{"compound": "rhombohedral Sn6CuNi", "space_group": "No. 148", "method": "PBEsol", "electronic DOS in a window of about ±0.4 eV centered on the Fermi energy [states/eV per atom]": 0.443}
{"compound": "α-ZrI2", "space_group": "No. 11", "system": "isolated sheet, 2 monolayers", "method": "HSE12", "CBM depth below vacuum [eV]": 3.57}
{"compound": "monoclinic Cu5Ru", "space_group": "No. 12", "method": "r²SCAN", "heat of formation [eV/atom]": 0.13}
{"compound": "ZrIr2Zn", "space_group": "Fm-3m", "system": "neutral Zn-on-Ir antisite, 32-atom cell", "method": "r²SCAN", "electronic DOS in a window of about ±0.4 eV centered on the Fermi energy [states/eV per atom]": 0.224}
{"compound": "tetragonal W4ZrO12", "space_group": "No. 139", "system": "Ta(W) defect, substituted fraction x = 1/8", "method": "rSCAN", "remark": "doubtful: it includes the strain energy of another functional's geometry", "substitution energy [eV]": -3.02}
{"compound": "monoclinic Mo2Ta2S7Se", "space_group": "No. 8", "method": "OFR2", "electronic DOS in a window of about ±0.4 eV centered on the Fermi energy [states/eV per atom]": 0.467}
{"compound": "(010)-oriented monoclinic InRbP surface", "space_group": "No. 12", "system": "8.3 Å thick", "method": "HSE06", "calculated min. direct gap [eV]": 1.190}
{"compound": "(100)-oriented tetragonal CoNb8 surface", "space_group": "No. 139", "system": "14.4 Å thick", "method": "r²SCAN", "remark": "doubtful", "workfunction [eV]": 3.72}
{"compound": "Sr2Ag2ZrSe5", "space_group": "C2/m", "method": "r²SCAN", "heat of formation [eV/atom]": -1.44}
{"compound": "CaMgF4", "space_group": "C2/c", "system": "neutral Mg vacancy, 24-atom cell", "method": "PBEsol", "total spin moment per cell [Bohr magnetons]": 2, "largest local spin magnetic moment μ_spin [Bohr magnetons]": 0.562}
{"compound": "orthorhombic LaTe2S", "space_group": "No. 63", "system": "isolated sheet, 1 ML", "method": "rVV10", "heat of formation [eV/atom]": -1.28}
{"compound": "monoclinic Al4GaIn3As8", "space_group": "No. 6", "method": "r²SCAN", "cell length a [Å]": 8.241, "b-axis lattice constant [Å]": 4.122, "unit-cell parameter c [Å]": 12.38}